Simulation summary

Q: What does a dielectric-dependent hybrid with spin–orbit coupling give for β-Ga2O3/β-Al0.75Ga1.25O3 on β-Al0.75In0.25GaO3(001) (remark: this method failed a lab check: barrier for holes)?
A: The valence-band edge of β-Ga2O3 above that of β-Al0.75Ga1.25O3 is 0.040 eV.

Q: What does DFT (r2SCAN) give for tungsten disilicide on diamond(001)?
A: The interfacial energy is 4.41 J m-2.

Task: estimate the r2SCAN with hybrid band edges result for a-Sr0.8Hf0.2O1.2 deposited on 4H-SiC (remark: a learned potential made the glass).
Answer: hole barrier height 1.964 eV

Task: estimate the r2SCAN+rVV10 result for a magnesium scandium sulfide (110) (Fd-3m)/carbon(110) (Fd-3m) junction.
Answer: minimum interfacial distance 1.84 angstrom

Q: What does DFT (r2SCAN) give for Sc3Si5 on silicon(110), with interfacial Pd?
A: The interfacial energy is 0.33 J m-2.

Q: What does DFT (r2SCAN) give for a film of InSn on a-HfO2 (remark: a learned potential made the glass)?
A: The work function Φ of the detached electrode is 4.024 eV and the unrelaxed work of adhesion is 0.474 J m-2.

Task: estimate the DFT (r2SCAN) result for pentatantalum trisilicide on zinc oxide (0001).
Answer: interfacial energy 0.35 J m-2

Task: estimate the r2SCAN+rVV10 result for a Pt2Si3(0001) (P63/mmc)/alumina(100) (C2/m) junction (remark: this method failed a lab check: work of separation).
Answer: work of separation (WoS) 0.60 J m-2

Task: estimate the r2SCAN+rVV10 with HSE06 band edges result for Pm-3m PbTiO3(100) on Fm-3m LiBr(100).
Answer: valence-band edge of PbTiO3 above that of LiBr -0.70 eV and conduction-band edge of PbTiO3 above that of LiBr -4.12 eV

Q: What does r2SCAN+rVV10 give for Fm-3m NaCl(100) on P-3m1 MgO2H2(0001)?
A: The work of separation (WoS) is 0.28 J m-2, the minimum interfacial distance is 2.33 angstrom and the interfacial dipole energy is 0.52 eV.

Task: estimate the r2SCAN+rVV10 with HSE06 band edges result for the barium titanate (110) (P4mm)/calcium fluoride (110) (Fm-3m) heterojunction.
Answer: valence-band edge of BaTiO3 above that of CaF2 3.11 eV and conduction-band edge of BaTiO3 above that of CaF2 -3.10 eV

Task: estimate the DFT (r2SCAN) result for iridium on aluminum nitride (0001).
Answer: interfacial energy 2.67 J m-2

Task: estimate the r2SCAN+rVV10 result for a La2GeI2(0001) (R-3m)/strontium titanate (110) (Pm-3m) junction.
Answer: work of separation (WoS) 0.27 J m-2, minimum interfacial distance 3.33 angstrom and interfacial dipole energy -0.15 eV

Task: estimate the r2SCAN+rVV10 result for Pnma Ni2Si(001) on P213 RuSi(100).
Answer: minimum interfacial distance 2.19 angstrom and interfacial dipole energy -0.10 eV

Q: What does r2SCAN with HSE06 band edges give for HfB2 on Si(001) (remark: this method failed its lab check)?
A: The n-type Schottky barrier is 0.43 eV and the p-type Schottky barrier is 0.69 eV.

Task: estimate the DFT (r2SCAN) result for ScCu2Ga on germanium(001).
Answer: interfacial energy 0.19 J m-2